First-principles data

Calculations on Pt migration by the vacancy mechanism in NbN (P-6m2) (on Nb's site, paired with a vacancy of Nb) with PBEsol on r²SCAN geometries (remark: the same calculation in r2SCAN missed its lab check) yield a Q at fixed vacancy concentration of 2.28 eV.
With r2SCAN, we obtain for Fe migration by the vacancy mechanism in WC (P-6m2) (on C's site, paired with a vacancy of C) (remark: this method missed its lab check; an upper bound; a lower path may be missing) a Q at fixed vacancy concentration of 2.13 eV.
With RPBE on r²SCAN geometries, we obtain for Ir migration by the vacancy mechanism in TiAlN2 (I41/amd) (an ordered alloy, on N's site, paired with a vacancy of N) (remark: the same calculation in r2SCAN missed its lab check) a Q at fixed vacancy concentration of 2.14 eV.
With r2SCAN, we obtain for vacancy-mediated zinc diffusion in Ni₃Si (trinickel silicide) (No. 221) (occupying the Ni lattice site, associated with a missing Ni atom) (remark: this method missed its lab check; an upper bound) a Q at fixed vacancy concentration of 0.97 eV.
Calculations on vacancy-mediated palladium diffusion in Ti₂N (dititanium nitride) (No. 136) (occupying the Ti lattice site, associated with a missing Ti atom) with optB86b-vdW on r²SCAN geometries (remark: the same calculation in r2SCAN missed its lab check) yield a Q at fixed vacancy concentration of 1.67 eV.
Calculations on vacancy-mediated beryllium diffusion in TaC (tantalum(IV) carbide) (No. 225) (occupying the Ta lattice site, associated with a missing Ta atom) with RPBE on r²SCAN geometries (remark: the same calculation in r2SCAN missed its lab check; the lowest pair isn't fully relaxed) yield a Q at fixed vacancy concentration of 4.05 eV.
With optB86b-vdW on r²SCAN geometries, we obtain for vacancy-mediated calcium diffusion in Ti₂AlN (titanium aluminum nitride) (No. 194) (occupying the Al lattice site, associated with a missing Al atom) (remark: the same calculation in r2SCAN missed its lab check) a Q at fixed vacancy concentration of 0.54 eV.
With RPBE on r²SCAN geometries, we obtain for vacancy-mediated sodium diffusion in AuAl₂ (gold dialuminide) (No. 225) (occupying the Al lattice site, associated with a missing Al atom) (remark: the same calculation in r2SCAN missed its lab check) a Q at fixed vacancy concentration of 0.62 eV.
With RPBE on r²SCAN geometries, we obtain for Re migration by the vacancy mechanism in NiAl (Pm-3m) (on Ni's site, paired with a vacancy of Ni) (remark: the same calculation in r2SCAN missed its lab check) a Q at fixed vacancy concentration of 3.28 eV.
Calculations on Cr migration by the vacancy mechanism in V2N (P-31m) (on V's site, paired with a vacancy of V) with PBEsol on r²SCAN geometries (remark: the same calculation in r2SCAN missed its lab check) yield a Q at fixed vacancy concentration of 2.69 eV.
Calculations on Zr migration by the vacancy mechanism in Ni2Al3 (P-3m1) (on Ni's site, paired with a vacancy of Ni) with r2SCAN (remark: this method missed its lab check; an upper bound) yield a Q at fixed vacancy concentration of 2.08 eV.
With RPBE on r²SCAN geometries, we obtain for vacancy-mediated rhenium diffusion in intermetallic ScAl (No. 221) (starting from Re_Sc + V_Sc, lowest-energy pair with Re moved to the Al site) (remark: the same calculation in r2SCAN missed its lab check) a Q at fixed vacancy concentration of 1.08 eV.
Calculations on Be migration by the vacancy mechanism in TiB2 (P6/mmm) (on Ti's site, paired with a vacancy of Ti) with r2SCAN (remark: this method missed its lab check; may not be converged with the cell's size) yield a Q at fixed vacancy concentration of 4.79 eV.
With r2SCAN, we obtain for vacancy-mediated yttrium diffusion in V₂AlC (vanadium aluminium carbide) (No. 194) (occupying the Al lattice site, associated with a missing Al atom) (remark: this method missed its lab check; an upper bound) a Q at fixed vacancy concentration of 0.49 eV.
With optB86b-vdW on r²SCAN geometries, we obtain for vacancy-mediated manganese diffusion in Mo₃Si (trimolybdenum silicide) (No. 223) (occupying the Mo lattice site, associated with a missing Mo atom) (remark: the same calculation in r2SCAN missed its lab check; an upper bound) a Q at fixed vacancy concentration of 2.20 eV.
Calculations on vacancy-mediated rhenium diffusion in IrSi (iridium monosilicide) (No. 62) (Ir sublattice, paired with V_Ir, lattice parameters b < a < c) with optB86b-vdW on r²SCAN geometries (remark: the same calculation in r2SCAN missed its lab check) yield a Q at fixed vacancy concentration of 2.65 eV.
Calculations on vacancy-mediated magnesium diffusion in ZrSi₂ (zirconium disilicide) (No. 63) (on Si's site, paired with a Si vacancy, axes c < a < b) with optB86b-vdW on r²SCAN geometries (remark: the same calculation in r2SCAN missed its lab check) yield a Q at fixed vacancy concentration of 1.15 eV.
Calculations on Bi migration by the vacancy mechanism in Ti5Si3 (P63/mcm) (on Ti's site, paired with a vacancy of Ti) with r2SCAN (remark: this method missed its lab check) yield a Q at fixed vacancy concentration of 2.05 eV.
Calculations on vacancy-mediated zirconium diffusion in intermetallic Ru₂Al₃ (No. 139) (occupying the Al lattice site, associated with a missing Al atom) with RPBE on r²SCAN geometries (remark: the same calculation in r2SCAN missed its lab check; a lower, disordered structure isn't counted; an upper bound) yield a Q at fixed vacancy concentration of 1.25 eV.
Calculations on Fe migration by the vacancy mechanism in PtAl2 (Fm-3m) (on Al's site, paired with a vacancy of Al) with r2SCAN (remark: this method missed its lab check) yield a Q at fixed vacancy concentration of 1.00 eV.
With PBEsol on r²SCAN geometries, we obtain for vacancy-mediated tungsten diffusion in Ni₂Si (dinickel silicide) (No. 62) (Ni sublattice, paired with V_Ni, lattice parameters b < a < c) (remark: the same calculation in r2SCAN missed its lab check) a Q at fixed vacancy concentration of 1.64 eV.
Calculations on vacancy-mediated calcium diffusion in TaN (tantalum(III) nitride) (No. 189) (occupying the Ta lattice site, associated with a missing Ta atom) with PBEsol on r²SCAN geometries (remark: the same calculation in r2SCAN missed its lab check; may not be converged with the cell's size) yield a Q at fixed vacancy concentration of 4.31 eV.
Calculations on vacancy-mediated rhodium diffusion in NbAl₃ (niobium trialuminide) (No. 139) (occupying the Al lattice site, associated with a missing Al atom) with PBEsol on r²SCAN geometries (remark: the same calculation in r2SCAN missed its lab check) yield a Q at fixed vacancy concentration of 1.97 eV.
With r2SCAN, we obtain for vacancy-mediated gallium diffusion in RuAl (ruthenium monoaluminide) (No. 221) (occupying the Ru lattice site, associated with a missing Ru atom) (remark: this method missed its lab check; an upper bound) a Q at fixed vacancy concentration of 2.15 eV.